Compound & Space group & System & Theory & Remark & Isotropic ¹³⁹La hyperfine coupling a [MHz] & Axial ¹³⁹La hyperfine coupling b (A∥ = a + 2b) [MHz] \\
\hline
hexagonal La₂O₃ & P-3m1 & O–O defect pair (Oᵢ–Oᵢ), charge -1, spin 1/2, about C1 symmetry, nucleus: La with 8 O at 2.34 to 2.87 Å, 2.71 Å from the atom with the most spin & PBEsol on HSE06 geometries & this charge is never the stable one; the isotropic part lacks core polarization & -17.8 & 1.91 \\